Simulation summary

Within PBEsol on HSE06 geometries, Sc on the Si site adjacent to Mg on the Si site in 4H-SiC (4H polytype, charge 0, spin 3/2, on the hexagonal site of Si and the quasi-cubic site of Si, about Cs symmetry, nucleus: Si with 4 C at 1.82 to 1.89 Å, 1.82 Å from the atom with the most spin, mean of 2 alike) (remark: the ground state is unsure; the isotropic part lacks core polarization) is found to have an isotropic hyperfine interaction with the ²⁹Si nucleus of 6.55 MHz and a ²⁹Si anisotropic hyperfine parameter b (with A∥ = a + 2b) of 0.06 MHz.
Within PBEsol on HSE06 geometries, Pt on Si's site next to interstitial Na in diamond cubic Si [Fd-3m] (charge 0, spin 1/2, about C1 symmetry, nucleus: Si with 4 Si at 2.33 to 2.36 Å, 3.96 Å from the atom with the most spin) (remark: the ground state is unsure; the isotropic part lacks core polarization) is found to have an isotropic hyperfine interaction with the ²⁹Si nucleus of -16.7 MHz and a ²⁹Si anisotropic hyperfine parameter b (with A∥ = a + 2b) of -2.77 MHz.
Within r²SCAN on HSE06 geometries, a silicon–germanium divacancy in zinc-blende Si0.5Ge0.5 (an ordered alloy, charge +1, spin 1/2, about Cs symmetry, nucleus: Si with 4 Ge at 2.40 Å, 11.8 Å from the atom with the most spin) (remark: rough, as it's sensitive to the k-mesh; the isotropic part lacks core polarization) is found to have an isotropic hyperfine interaction with the ²⁹Si nucleus of -12.4 MHz and a ²⁹Si anisotropic hyperfine parameter b (with A∥ = a + 2b) of -1.12 MHz.